Simulation summary

formula; space group; system; theory; result
W2MoN3; No. 38; (010) in-plane biaxial strain of +1.5%; MACE-MPA-0 (machine-learned potential); "total energy per atom referenced to zero strain 11.27 meV atom⁻¹; average in-plane stress (tensile positive) 11.98 GPa"
TiSn2Se6; -; free-standing 2D crystal, +3% uniaxial strain along the shortest lattice vector, other dimensions fixed; PET-OMat-S+D3(BJ) (machine-learned potential); "total energy per atom referenced to zero strain 6.336 meV atom⁻¹; in-plane uniaxial stress (+ tensile, − compressive) 1.616 N/m"
GaAlNP; No. 156; -2.4% [11-20] uniaxial strain; DFT-LDA; "total energy per atom referenced to zero strain 3.745 meV atom⁻¹; uniaxial normal stress (compression negative) -3.512 GPa"
HfZr2TiO8; Pm; -1.5% biaxial strain in the (010) plane, other dimensions held; DFT (PBE); "total energy per atom referenced to zero strain 6.793 meV atom⁻¹; average in-plane stress (tensile positive) -6.127 GPa"